{"compound": "C₁₃H₁₂O₃", "space_group": "P2₁", "method": "r2SCAN+rVV10", "energy above the hull (EAH) [meV atom⁻¹]": 227, "cohesive energy per atom [eV/atom]": 5.07, "crystal density [g/cm^3]": 1.38}
{"compound": "Li2EuGeS4", "space_group": "I-42m", "method": "r2SCAN", "electron density-of-states effective mass [m_0]": 0.47, "effective density of states for electrons at T = 300 K [cm⁻³]": 8.2e+18, "E(next same-spin CB) − E(lowest CB) [eV]": 1.20, "m_dh* [m_0]": 44, "N_V (300 K) [cm⁻³]": 7.2e+21, "valence-band separation E_v1 − E_v2 within the VBM spin channel [eV]": 0.00}
{"compound": "CsMoSbO₆", "space_group": "Ima2", "method": "r2SCAN", "conduction-band effective mass [m_0]": 4.90}
{"compound": "C₁₃H₁₈ClNO₂S", "space_group": "P1̄", "method": "r2SCAN+rVV10", "effective hole mass 5° away from the [111̄] direction [m_0]": 6.2, "effective hole mass 32° away from the [11̄1] direction [m_0]": 12}
{"compound": "Ba₄YMn₃O₁₂", "space_group": "R3̄m", "method": "r2SCAN+U", "largest sphere-integrated spin magnetisation [μ_B]": 2.54}
{"compound": "Sc₆TeO₁₂", "space_group": "R3̄", "method": "r2SCAN", "number of electrons in occupied 2p states per O atom": 5.0, "O 2p-band center vs. VBM (occupied states) [eV]": -1.92}
{"compound": "RbInTe₂", "space_group": "I4/mcm", "method": "r2SCAN+rVV10", "second-order elastic constant C11 [GPa]": 34.7, "second-order elastic constant C12 [GPa]": 11.8, "second-order elastic constant C13 [GPa]": 9.9, "second-order elastic constant C33 [GPa]": 56.0, "second-order elastic constant C44 [GPa]": 12.5, "second-order elastic constant C66 [GPa]": 11.0}
{"compound": "IrPt₂", "space_group": "I4/mmm", "method": "r2SCAN", "D(E_F) [per eV per atom]": 1.74}
{"compound": "TlIn₅Se₇", "space_group": "P2₁/m", "method": "r2SCAN+rVV10", "principal EFG component V_zz at the Tl site [×10²¹ V/m²]": 5.77, "asymmetry parameter of the electric field gradient at Tl": 0.07}
{"compound": "Cs3RbTl2H6", "space_group": "P-3m1", "method": "HSE06", "calculated E_g [eV]": 2.07}
{"compound": "Ba7AuSb2O2", "space_group": "I4/mmm", "method": "r2SCAN+rVV10", "PDOS(E_F) of barium 5d orbitals per eV per atom of Ba": 0.15, "PDOS(E_F) of gold 5d orbitals per eV per atom of Au": 0.013, "PDOS(E_F) of antimony 5s orbitals per eV per atom of Sb": 0.001, "PDOS(E_F) of antimony 5p orbitals per eV per atom of Sb": 0.016, "PDOS(E_F) of oxygen 2p orbitals per eV per atom of O": 0.001}
{"compound": "Cu(BF₄)F", "space_group": "P4/n", "method": "r2SCAN+U", "largest sphere-integrated spin magnetisation [μ_B]": 0.81}
{"compound": "CsZnIn₂Br₅", "space_group": "I4/mcm", "method": "r2SCAN+rVV10", "Zn quadrupolar coupling constant C_Q (absolute value) [MHz]": 4.34, "Zn NQR frequency ν_NQR (highest line) [MHz]": 1.30, "principal EFG component V_zz at the In site [×10²¹ V/m²]": -3.49, "asymmetry parameter of the electric field gradient at In": 0.46, "In quadrupolar coupling constant C_Q (absolute value) [MHz]": 65.2, "In NQR frequency ν_NQR (highest line) [MHz]": 10.7}
{"compound": "BaCaLa₂Se₄", "space_group": "P2/m", "method": "r2SCAN+rVV10", "closest La–Se contact distance [Å]": 3.00, "closest Ca–Se contact distance [Å]": 3.04, "closest Ba–Se contact distance [Å]": 3.16}
{"compound": "ZrPtZn₁₁", "space_group": "C2/m", "method": "r2SCAN", "PDOS(E_F) of zirconium 4d orbitals per eV per atom of Zr": 1.13, "PDOS(E_F) of platinum 5d orbitals per eV per atom of Pt": 0.25, "PDOS(E_F) of zinc 3d orbitals per eV per atom of Zn": 0.008}
{"compound": "La2InAl", "space_group": "Imm2", "method": "r2SCAN", "Al quadrupolar coupling constant C_Q (absolute value) [MHz]": 5.50, "Al NQR frequency ν_NQR (highest line) [MHz]": 1.65}
{"compound": "Ce2Y2CI5", "space_group": "C2/m", "method": "r2SCAN+rVV10", "magnitude of the spin contribution to the cerium magnetic moment in the presence of SOC [μ_B]": 0.94}
{"compound": "CaSeO₃ (calcium selenite)", "space_group": "P2₁/m", "method": "r2SCAN", "heat of formation [eV/atom]": -1.99}
{"compound": "Ra2ZrSe4", "space_group": "I4/mmm", "method": "r2SCAN+rVV10", "average partial charge on radium by Bader partitioning [e]": 1.53, "average partial charge on zirconium by Bader partitioning [e]": 2.06, "average partial charge on selenium by Bader partitioning [e]": -1.28}
{"compound": "Cs₅P₂I₂", "space_group": "Cmce", "method": "r2SCAN+rVV10", "average partial charge on cesium by Bader partitioning [e]": 0.74, "average partial charge on phosphorus by Bader partitioning [e]": -1.04, "average partial charge on iodine by Bader partitioning [e]": -0.80}
{"compound": "TbCuSb₂", "space_group": "P4/nmm", "method": "r2SCAN", "plasma frequency [eV]": 5.08, "v_F,rms [×10⁵ m/s]": 8.77, "ρλ [×10⁻¹⁶ Ω m²]": 19.6, "lowest free-carrier plasma energy [eV]": 2.21, "ω_p,max [eV]": 6.03, "ρλ product along the best axis [×10⁻¹⁶ Ω m²]": 14.6}
{"compound": "WMoNiRu", "space_group": "Pmmm", "method": "r2SCAN", "ρλ along the worst axis [×10⁻¹⁶ Ω m²]": 8.67}
{"compound": "YZrTaN₃", "space_group": "P2₁/m", "method": "r2SCAN", "C_abs/V of a small sphere in water (400–700 nm) [μm²/μm³]": 15, "C_abs/V of a small sphere in water (700–1350 nm) [μm²/μm³]": 8.3}
{"compound": "Sr₂CuAu₃Zn₄", "space_group": "P4̄m2", "method": "r2SCAN", "PDOS(E_F) of strontium 4d orbitals per eV per atom of Sr": 0.54, "PDOS(E_F) of copper 3d orbitals per eV per atom of Cu": 0.071, "PDOS(E_F) of gold 5d orbitals per eV per atom of Au": 0.058, "PDOS(E_F) of zinc 3d orbitals per eV per atom of Zn": 0.005}
{"compound": "Rb₂S₂ (rubidium disulfide)", "space_group": "P6̄2m", "method": "r2SCAN+rVV10", "mean atoms-in-molecules (AIM) basin volume for Rb [Å³]": 29.5, "mean atoms-in-molecules (AIM) basin volume for S [Å³]": 35.6}
{"compound": "BaTa₂As₂", "space_group": "I4/mmm", "method": "r2SCAN", "D(E_F) [per eV per atom]": 0.42}
{"compound": "V₄Mn₃Ir", "space_group": "Pmmm", "method": "r2SCAN", "C_abs/V of a small sphere in water (400–700 nm) [μm²/μm³]": 12, "C_abs/V of a small sphere in water (700–1350 nm) [μm²/μm³]": 5.1}
{"compound": "NbMnCo₂", "space_group": "P4/mmm", "method": "r2SCAN", "closest Mn–Co contact distance [Å]": 2.58, "closest Nb–Co contact distance [Å]": 2.58}
{"compound": "ScZr₂PdCu₂Al₃", "space_group": "Amm2", "method": "r2SCAN", "bulk elastic modulus [GPa]": 127}
{"compound": "NaBaAs", "space_group": "P6̄2m", "method": "r2SCAN+rVV10 shifted to the HSE06 gap", "calculated onset energy in excess of the band gap E_g [eV]": 0.23, "photon energy at which the direct absorption coefficient reaches 10 μm⁻¹ [eV]": 2.20, "direct contribution to the absorption coefficient at 589 nm [per μm]": 7.9, "theoretical maximum power conversion efficiency of a 0.5 μm thick solar cell from direct absorption [%]": 26.6}
{"compound": "SrMgPd₂Zn", "space_group": "I4̄m2", "method": "r2SCAN", "heat of formation [eV/atom]": -0.58}
{"compound": "Bi₂RuO₅", "space_group": "P2₁/c", "method": "HSE06", "calculated E_g [eV]": 1.66}